Simulation summary

With rev-vdW-DF2, we obtain for Ni replacing Ru in Mg-Ru-Ga compound Mg3Ru2Ga3 (#189) (1 of 6 replaced) a mean density of states in a window of roughly ±0.4 eV centred on EF of 0.489 states/eV per atom.

With rev-vdW-DF2, we obtain for a neutral vacancy on the Cu sublattice in gold copper indium sulfide (AuCu2InS4) (#121) (32-atom simulation cell) (remark: doubtful: the average over energy may be far from the value at the Fermi level itself, and can even change the other way) a mean density of states in a window of roughly ±0.4 eV centred on EF of 0.622 states/eV per atom.

Calculations on the Mg-Sc-Ni compound MgSc3Ni2 (#123) with PBEsol yield a mean density of states in a window of roughly ±0.4 eV centred on EF of 0.798 states/eV per atom.

With PBEsol, we obtain for Ba replacing Ca in Ca-Ti-Nb-Ir compound CaTiNbIr2 (#119) (1 of 5 replaced) a mean density of states in a window of roughly ±0.4 eV centred on EF of 0.664 states/eV per atom.

With MS2, we obtain for Ga replacing Al in Sr-Al-Sn compound Sr3Al2Sn4 (#12) (1 of 6 replaced) a mean density of states in a window of roughly ±0.4 eV centred on EF of 0.225 states/eV per atom.

With vdW-DF3-opt1, we obtain for the Sr-Ir-Rh compound Sr2Ir3Rh (#166) a mean density of states in a window of roughly ±0.4 eV centred on EF of 1.062 states/eV per atom.

Calculations on a neutral vacancy on the O sublattice (next to 2 Bi) in barium iron bismuth oxide (Ba3FeBi2O9) (#164) (30-atom simulation cell) with PBEsol yield a mean density of states in a window of roughly ±0.4 eV centred on EF of 0.194 states/eV per atom, a spin polarization ratio near the Fermi energy of -44.44 %, a cell spin magnetic moment of 6.224 μB and a max. atomic spin moment ms of 2.531 μB.

With r²SCAN+SOC, we obtain for Y replacing Mo in AlB2-type MoB2 (1 of 8 replaced) a mean density of states in a window of roughly ±0.4 eV centred on EF of 0.424 states/eV per atom.

Calculations on a neutral vacancy on the Cu sublattice in Ni-Cu-Al compound Ni3CuAl4 (#229) (32-atom simulation cell) with vdW-DF2 yield a mean density of states in a window of roughly ±0.4 eV centred on EF of 0.366 states/eV per atom.

Calculations on Mn replacing Cu in Mg-La-Cu compound Mg6LaCu2 (#123) (dopant: Mn, 25%) with r²SCAN+rVV10 (remark: doubtful: the k-mesh, or the interpolation on it, may be too coarse) yield a mean density of states in a window of roughly ±0.4 eV centred on EF of 0.503 states/eV per atom and a spin polarization ratio near the Fermi energy of -2.63 %.

Calculations on a neutral vacancy on the Mg sublattice (8-fold site) in Mg-Rh-Au-Cu compound Mg4Rh2AuCu (#166) (32-atom simulation cell) with PBEsol yield a mean density of states in a window of roughly ±0.4 eV centred on EF of 0.374 states/eV per atom.

With r²SCAN+SOC, we obtain for Ga replacing Si in magnesium ruthenium rhodium silicide (MgRuRhSi) (#216) (1 of 8 replaced) a mean density of states in a window of roughly ±0.4 eV centred on EF of 0.395 states/eV per atom.

With HSE06+D3(BJ), we obtain for neutral antisite Te on the Se sublattice (site 1 of 2) in PtSeTe (#164) (36-atom simulation cell) a mean density of states in a window of roughly ±0.4 eV centred on EF of 0.277 states/eV per atom.

With PBEsol, we obtain for a neutral vacancy on the Nb sublattice (next to 4 Ir and 8 Ru) in Nb-Ru-Ir compound Nb3Ru7Ir2 (#115) (48-atom simulation cell) (remark: doubtful: the average over energy may be far from the value at the Fermi level itself, and can even change the other way) a mean density of states in a window of roughly ±0.4 eV centred on EF of 1.045 states/eV per atom.

With SOGGA, we obtain for a neutral Ca vacancy in CaMnAsH (P4/nmm) (32-atom cell) a mean density of states in a window of roughly ±0.4 eV centred on EF of 0.633 states/eV per atom, a spin polarization ratio near the Fermi energy of 1.83 %, a cell spin magnetic moment of 24.38 μB and a max. atomic spin moment ms of 3.178 μB.

Calculations on tin germanide (SnGe2) (#141) with LDA yield a mean density of states in a window of roughly ±0.4 eV centred on EF of 0.067 states/eV per atom.